Simulation summary

- LuPt2Si2 [I4/mmm], (101) surface: r2SCAN surface energy γ 1.4 J m-2
- ZnSc₂O₄ spinel: LDA theoretical density 4.58 g/cm3, decomposition energy (negative if stable) 47 meV/atom
- Be₂SnSiAs₄ [I4̄], substitutional antimony impurity at the tin site: the study of a defect (r2SCAN, against HSE06's band edges) ΔH_f of the defect at E_F = E_VBM + E_g/2 in its most favorable growth limit 0.71 eV, formation energy of the defect on its preferred site (Fermi level at midgap, most favourable chemical potentials) 0.71 eV
- LiW2O6 [Immm]: r2SCAN theoretical density 7.59 g/cm3, decomposition energy (negative if stable) 5 meV/atom, cohesion energy 6.17 eV per atom, total density of states (TDOS) at E_F 0.16 per eV per atom
- wurtzite InSb: HSE06 with spin-orbit coupling ΔE_g (smallest vertical gap minus band gap, HSE06 with SOC) 0.00 eV, decrease in the HSE06 bandgap on including SOC 0.26 eV
- cristobalite-like GeSe₂ [I4̄2d]: r2SCAN+rVV10 theoretical density 4.71 g/cm3, decomposition energy (negative if stable) -33 meV/atom, cohesion energy 3.45 eV per atom; vs measured: GeSe2 (amorphous): density 4.22 g/cm³; GeSe2 (phase not stated): cohesive energy 3.14 eV per atom (heats of formation)
- Ag₂In₂Te₃S [C2]: r2SCAN+rVV10 magnetization M 0.0 Bohr magnetons per atom
- Ca2Pt2Si [C2/c], neutral Ca vacancy, Ca-rich: r2SCAN defect formation enthalpy ΔH_f 2.2 eV